crystal	symmetry	system	theory	remark	result
Sr2CaMgCl8	Immm	-	PBEsol	-	formation energy per atom -2.31 eV per atom
Al4Mo3Ti5N4	P3m1, no. 156	Ga_Al defect (site 3 of 4), 25% Ga-doped	r2SCAN	-	lattice parameter a 2.984 Å; c lattice constant 26.95 Å; average of the 12 shortest interatomic distances from the doping site 2.866 Å; change in average atomic volume 0.096 %
cadmium chloride	R-3m, no. 166	freestanding sheet, 2 monolayers	LDA	-	ionization potential 7.91 eV
Al5RuW2	P4/mmm, no. 123	Sn_Al defect (next to 8 Al and 4 W), 1 out of 20	LDA	-	density of states within about 0.4 eV of the Fermi energy 0.650 states/eV per atom
perovskite NiLiH3	-	N_H defect, 1 out of 24	BEEF-vdW	doubtful	substitution energy 1.93 eV
Pt3Cu2Al2	R3m	-	PET-MAD-S 1.6 (machine-learned potential)	-	formation energy per atom -0.35 eV per atom
magnesium metagermanate ilmenite	-	Ni_Mg defect, 1 out of 8	PBEsol	-	substitution energy 4.64 eV
PtCaSi	P213, no. 198	(001) facet, 12.6 Å thick layer	HSE06	-	density of states within about 0.2 eV of the Fermi energy 0.365 states/eV per atom
Fe2Pt4Ni3	C2/m	-	EAM (force field)	-	isotropic shear modulus μ (Hill approximation) 50.74 GPa; Young's modulus (Voigt–Reuss–Hill average) 140.6 GPa; polycrystalline Poisson's ratio ν (Hill average) 0.385; longitudinal sound velocity v_l (polycrystalline) 4.137 km/s; speed of sound (shear waves, polycrystal) 1.788 km/s; Debye temperature (elastic) 259.7 K
BeCd4SSe4	R3m	(11-20) surface, 4.1 Å film	r2SCAN	-	CBM depth below vacuum 3.62 eV
BaSrIn2I6	R3	-	SevenNet-l3i5 (machine-learned potential)	-	isotropic shear modulus μ (Hill approximation) 1.97 GPa; Young's modulus (Voigt–Reuss–Hill average) 5.34 GPa; stiffness matrix element C11 9.62 GPa; stiffness matrix element C12 6.19 GPa; stiffness matrix element C13 4.74 GPa; stiffness matrix element C33 6.08 GPa
PdSnSe4	C2/m	neutral Se vacancy (next to 1 Pd and 2 Sn), 36-atom cell, from the pure elements	rVV10	-	E_f 1.25 eV
Ni4Ag3In3	P-3m1	-	PBEsol	-	density of states within about 0.4 eV of the Fermi energy 0.577 states/eV per atom
Ca2N2I	C2/c, no. 15	(010) facet, 6.1 Å thick layer	r2SCAN	-	density of states within about 0.2 eV of the Fermi energy 0.299 states/eV per atom
Al2InP3	P3m1, no. 156	Zn_Al defect (site 4 of 4), 1 out of 16	WC	doubtful: the moment doesn't fit the electron count, so bands are partly filled on this k-mesh	net magnetic moment of the simulation cell (spin only) 0.545 Bohr magnetons; maximum site-projected spin moment 0.035 Bohr magnetons
KRhF6	-	(11-20) film, about 8 Å thick	PBEsol	-	total magnetic moment per atom 0.25 μB/atom
GaAgP2S6	C2, no. 5	-	PET-OMat-S+D3(BJ) (machine-learned potential)	without LO-TO splitting	highest optical phonon frequency at Γ 542 cm-1
Tl2Se3	C2/c	(010) surface, 12.6 Å film	PBEsol	-	surface energy per unit area 0.22 J/m2
Ca4Al3Si	Pmm2	As substituting for Si, 1 in 4	r2SCAN+SOC	doubtful: it includes the strain energy of another functional's geometry	substitution energy -1.40 eV
Y2Sc5InN8	R3m	P substituting for N (site 3 of 8), 1 in 24	r2SCAN	-	lattice parameter a 3.297 Å; c lattice constant 64.37 Å; average of the 6 shortest interatomic distances from the doping site 2.557 Å; change in average atomic volume 2.300 %
Al2CuPt2MnTi2	P-4m2, no. 115	neutral V_Pt defect (site 2 of 2), supercell size: 32 atoms, reference: pure elements	HSE06	doubtful: it includes the strain energy of another functional's geometry	E_f 4.15 eV
MgIn3Sn2	Cmmm	(010) surface, 14.3 Å film	optB88-vdW	-	vacuum work function 4.23 eV
Fe2BaF8	C2, no. 5	O_F defect (site 2 of 4), 1 out of 24	DD-r2SCANH	-	calculated largest energy gap near the Fermi level 5.381 eV; calculated gap between the highest occupied and lowest unoccupied levels 5.381 eV; net magnetic moment of the simulation cell (spin only) 1 Bohr magnetons; maximum site-projected spin moment 4.319 Bohr magnetons
ordered MoS1.5Te0.5	C2/m, no. 12	freestanding sheet, thickness 1 layer	rVV10	-	cleaving energy 0.44 J/m2